| compound | system | theory | remark | result | expt. |
|---|---|---|---|---|---|
| GeS3Se3Sn2 | free-standing 2D crystal | MS2 | doubtful | electron affinity 5.4 eV | - |
| omeiite (As2Os) | - | GW (G₀W₀@PBE) | - | theoretical band gap 1.0 eV | optical gap = 0.9 eV (298 K, approximate, diffuse reflectance) |